{"compound": "C11b Cr2Al", "system": "zinc substitutional on aluminum, on 1 of 9 sublattice sites", "method": "PBEsol", "DOS within ~0.4 eV of EF [states/eV per atom]": 0.778}
{"compound": "Mn13Fe3", "space_group": "#38", "system": "nickel substitutional on iron (next to 2 Fe and 10 Mn), on 1 of 6 sublattice sites", "method": "r2SCAN+rVV10", "DOS within ~0.4 eV of EF [states/eV per atom]": 0.715, "near-EF spin polarization [%]": -55.11, "total magnetic moment per cell [μB]": 113.1, "largest single-site spin moment (m_max) [μB]": 3.857}
{"compound": "ScTiNi4Al2", "space_group": "#123", "system": "tungsten substitutional on titanium, on 1 of 4 sublattice sites", "method": "LDA", "DOS within ~0.4 eV of EF [states/eV per atom]": 0.673}
{"compound": "Ca3Ag8Ga", "space_group": "#8", "system": "neutral calcium-site vacancy (next to 12 Ag, 3 Ca and 1 Ga), calculated in a cell of 36 atoms", "method": "r²SCAN", "DOS within ~0.4 eV of EF [states/eV per atom]": 0.401}